Calculated properties

Compound	Symmetry	System	Functional	Remark	Result
RbTaO3	No. 221	-	DFT (LDA)	without LO-TO splitting	highest phonon wavenumber at q = 0 (without LO–TO splitting) 510 cm⁻¹
BaPd2Sn	No. 166	-	DFT (PBEsol)	-	min. optical phonon freq. at Γ (imag. as negative) 54.90 cm⁻¹
YRuSi	No. 187	-	vdW-DF2	-	theoretical energy gap 0.0 eV
GeSiS2Se2	No. 5	-	DFT (PBEsol)	-	K0 22 GPa
InGaBSb3	Cc	-	DFT (PBEsol)	-	K0 60 GPa
HfZrPtSe6	No. 156	+1% biaxial strain in the (0001) plane	r2SCAN+rVV10	without LO-TO splitting	highest phonon wavenumber at q = 0 (without LO–TO splitting) 261 cm⁻¹
HgGeCl6	No. 148	-	optB88-vdW	-	effective mass of electrons 0.33 m0
Hg4Se3S	No. 215	-	TM	-	mean atomic volume 28 A^3/atom
K2HgTe2	No. 139	-	rMGGAC	-	harmonic mean of the directional hole effective masses 0.968 m0; median photon energy of the optical transitions 5.434 eV
Ga5N3P2	R3m	-	TM	-	near-Fermi-level density of states (DOS, window half-width ≈ 0.2 eV) 0.046 states/eV per atom
epsilon-Au3In	-	-2% uniaxial strain along [001]	DFT (PBEsol)	-	near-Fermi-level density of states (DOS, window half-width ≈ 0.2 eV) 0.321 states/eV per atom; uniaxial tensile stress (negative in compression) -1.481 GPa
Rh3Pt	No. 221	-	hybrid DFT (HSE06)	doubtful: it includes the strain energy of another functional's geometry	energy relative to the I4/mmm phase 3.28 meV atom⁻¹
NaTlCaS2	No. 12	-	DFT (r2SCAN)	-	harmonic mean of the directional hole effective masses 0.815 m0
MgZn2S3	I-4m2	-	PBEsol+D3	-	mean atomic volume 20 A^3/atom
Mg2Ta2O7	No. 227	-	r2SCAN+D3(BJ)-ATM	-	effective mass of electrons 0.53 m0
InAl2NP2	No. 44	-1.5% biaxial strain in the (001) plane	DFT (r2SCAN)	-	mean atomic volume 18 A^3/atom